First-principles data

Task: estimate the r²SCAN result for Sc4SiSeS2 (P2/m).
Answer: mean distance from the Sc site to its 6 nearest neighbours 2.675 Å

Q: What does r2SCAN+rVV10 give for monoclinic BiSc3Se4Te2 (Cm, monoclinic)?
A: The mean distance from the Sc site to its 6 nearest neighbours is 2.788 Å.